Simulation summary

We ran r2SCAN+rVV10 on Fr2PCl5 in I4mm and found that its mn* parallel to the (001) plane is 0.98 m0 and its effective mass of electrons along the crystallographic c axis is 1.1 m0.
We ran r2SCAN+rVV10 on rhombohedral CsInBrCl in No. 160 and found that its mn* parallel to the (001) plane is 0.42 m0 and its effective mass of electrons along the crystallographic c axis is 0.46 m0.
When monoclinic MnGe₂O₆ in No. 15 is calculated with r2SCAN+U, the me* at 7° from a is 3.1 m0, the conduction-band effective mass along b is 6.2 m0 and the electron mass 7° off the ab-plane normal is 8.2 m0.
When monoclinic Na₃LiPa₂Te₆ in No. 12 is calculated with r2SCAN+rVV10, the me* at 2° from [101] is 7.3 m0, the effective mass of electrons in the [10−1] direction is 10 m0 and the conduction-band effective mass along b is 14 m0.
When triclinic C₂₀H₁₆N₂O in No. 2 is calculated with r2SCAN+rVV10, the me* at 20° from [01−1] is 9.1 m0 and the me* at 9° from [011] is 15 m0.
We ran r2SCAN+rVV10 on C6H8CdI2N4 in C2/c and found that its conduction-band effective mass along b is 0.76 m0 and its effective electron mass at 24° to the c direction is 15 m0.
We ran r2SCAN+U on monoclinic Bi₂NiHfO₆ in No. 14 and found that its electron mass 16° off the ab-plane normal is 0.91 m0, its conduction-band effective mass along b is 0.99 m0 and its me* at 16° from a is 1.3 m0.
We ran r2SCAN+rVV10 on monoclinic RbBiSiS₄ in No. 14 and found that its me* at 4° from a is 0.37 m0, its conduction-band effective mass along b is 0.54 m0 and its electron mass 4° off the ab-plane normal is 3.0 m0.